DFT results

ScAsO3 [R3m, no. 160] by HSE -> theoretical band gap Eg 5.69 eV
MoAlO2 [R-3m, no. 166], under an applied pressure of 4 GPa by PET-OMAD-S (machine-learned potential) -> cell volume per atom 10.6 Å3/atom
Mo4IrRhCu2 [P4/mmm], -1.5% biaxial strain in the (001) plane by r²SCAN -> (001) out-of-plane strain 1.548 %
wurtzite BeO [P63mc, no. 186], -3.6% uniaxial deformation along [1-100], cell otherwise fixed by HSE -> theoretical band gap Eg 9.89 eV; vs expt.: unstrained BeO (P63mc): band gap = 10.6 eV
CS14 [R-3m], at 1 GPa by DD-RSH-CAM -> theoretical band gap Eg 4.28 eV
Ni3AgCuIn3 [Pmm2, no. 25] by TM -> D(E) averaged from about 0.2 eV below to about 0.2 eV above EF 0.566 states/eV per atom
RhCu3Al6 [P3m1, no. 156] by HSE -> D(E) averaged from about 0.2 eV below to about 0.2 eV above EF 0.145 states/eV per atom
RuPtRhAl [F-43m, no. 216], in the unit cell of RuPtNiAl by rVV10 -> Fermi velocity averaged over the Fermi surface 2.060 10⁵ m/s
V2Cr3Ru [R-3m, no. 166] by MACE-MPA-0 (machine-learned potential) (remark: without LO-TO splitting) -> highest phonon wavenumber at q = 0 (without LO–TO splitting) 314 1/cm
Zn2Al2S2Se3 [P-3m1, no. 164] by r²SCAN+D3(BJ) -> E_f -0.92 eV per atom
hexagonal WO3 [P6/mmm, no. 191], -1% biaxial strain parallel to (11-20) by DFT-LDA -> strain energy per atom 5.055 meV atom⁻¹, avg. in-plane stress (+ = tension) -5.610 GPa
CaAl2Te4 [I422, no. 97] by GGA-PBEsol (remark: without LO-TO splitting) -> highest phonon wavenumber at q = 0 (without LO–TO splitting) 343 1/cm
InGaO3 [P61, no. 169], uniaxial strain ∥ [0001]: -1% by HSE -> average Poisson strain 0.397 %
SnReSe4 [C2/m, no. 12] by r²SCAN+rVV10 -> theoretical band gap Eg 0.00 eV
MoCl3 [Pm-3m, no. 221], under an applied pressure of 1 GPa by WC -> D(E) averaged from about 0.2 eV below to about 0.2 eV above EF 1.192 states/eV per atom, Fermi velocity averaged over the Fermi surface 3.911 10⁵ m/s
TiTaCu5Pt [Pmm2, no. 25], -3.6% biaxial strain parallel to (001) by GGA-PBEsol -> cell volume per atom 12.9 Å3/atom
CaSn2Te3 [P-3m1, no. 164] by PET-OMat-S (machine-learned potential) (remark: without LO-TO splitting) -> highest phonon wavenumber at q = 0 (without LO–TO splitting) 174 1/cm
Ba2HfO4 [I4/mmm] by HSE06+BSE -> refractive index at λ = 589 nm from the Bethe–Salpeter equation 2.079
OsRhPtNi [Pmmm, no. 47], in the unit cell of FeRhPtNi by DFT-LDA -> theoretical band gap Eg 0.00 eV
HfZr2Pd4As4 [Pm] by TPSS (remark: doubtful: it includes the strain energy of another functional's geometry) -> E_f -0.85 eV per atom
H4FeO2Br2 [C2/m, no. 12], parallel magnetic moments by DFT-LDA -> maximum spin magnetic moment on a single atom 3.496 Bohr magnetons
Sr2AlNbO6 [P4/mmm], P4/mmm order with 33% unlike pairs by MACE-MPA-0 (machine-learned potential) -> energy per atom referenced to the Fm-3m atomic arrangement 54.56 meV atom⁻¹
Zr3NbAl2C2 [P3m1, no. 156], under biaxial strain of +2% in the (0001) plane, other dimensions fixed by MS2 -> D(E) averaged from about 0.2 eV below to about 0.2 eV above EF 0.374 states/eV per atom
Na4Ba2SrCaBi4 [C2/m, no. 12] by r²SCAN -> ρ 5.405 g cm⁻³, average nearest-neighbor distance 3.231 Å, lattice constant a 19.21 Å, lattice parameter b 5.283 Å, lattice constant c 9.153 Å, lattice angle β of the conventional cell 118.4 degrees
SiN2 [Pa-3, no. 205] by r²SCAN -> electron band mass 0.64 m0
Hf3Zr2SSe9 [P3m1] by DFT-LDA (remark: doubtful: it includes the strain energy of another functional's geometry) -> E_f -1.42 eV per atom
Ta2AgCo3Ni2 [Cmmm, no. 65] by r²SCAN -> ρ 12.54 g cm⁻³, average nearest-neighbor distance 2.502 Å, lattice constant a 7.180 Å, lattice parameter b 7.394 Å, lattice constant c 3.811 Å, average of the 12 shortest interatomic distances from the Ag site 2.663 Å
RuAuCu4 [Pmmm] by GGA-PBEsol -> cell volume per atom 12.7 Å3/atom
AuCuGaAl [F-43m, no. 216] by HSE -> lowest zone-center optical phonon frequency (negative if imaginary) 68.78 1/cm
KLaZr2O6 [C2/m, no. 12] by GGA-PBEsol -> hole conductivity effective mass (directional harmonic mean) 2.054 m0
BaAu2AlSn [P4/nmm, no. 129], under an applied pressure of 0.5 GPa by TM -> D(E) averaged from about 0.2 eV below to about 0.2 eV above EF 0.568 states/eV per atom
LaRu2Zn2C [P4/mmm, no. 123] by optB88-vdW -> E_f -0.32 eV per atom